Simulation summary

C4H17MnN3O10S in P-1 by r2SCAN+U+rVV10 -> per-atom electron population of the occupied N(2p) states 3.5, DOS-weighted average of E − E_VBM over occupied N 2p states -5.01 eV, per-atom electron population of the occupied H(1s) states 0.4, DOS-weighted average of E − E_VBM over occupied H 1s states -7.92 eV, per-atom electron population of the occupied Mn(3d) states 5.2, DOS-weighted average of E − E_VBM over occupied Mn 3d states -2.14 eV
C18H18Cl2N2 in P21/c by r2SCAN+rVV10 -> per-atom electron population of the occupied C(2p) states 2.8, DOS-weighted average of E − E_VBM over occupied C 2p states -4.85 eV, per-atom electron population of the occupied H(1s) states 0.7, DOS-weighted average of E − E_VBM over occupied H 1s states -5.15 eV, per-atom electron population of the occupied N(2p) states 3.5, DOS-weighted average of E − E_VBM over occupied N 2p states -3.61 eV
Ta5Nb2Ni6 in R-3m by r2SCAN -> per-atom electron population of the occupied Ta(5d) states 4.1, centroid of the occupied Ta 5d PDOS (E_F = 0) -2.52 eV, per-atom electron population of the occupied Nb(4d) states 4.4, centroid of the occupied Nb 4d PDOS (E_F = 0) -2.16 eV, per-atom electron population of the occupied Ni(3d) states 8.7, centroid of the occupied Ni 3d PDOS (E_F = 0) -2.47 eV
Ti9Zn2Ga in P4/mmm by r2SCAN -> per-atom electron population of the occupied Ga(4p) states 2.8, centroid of the occupied Ga 4p PDOS (E_F = 0) -2.56 eV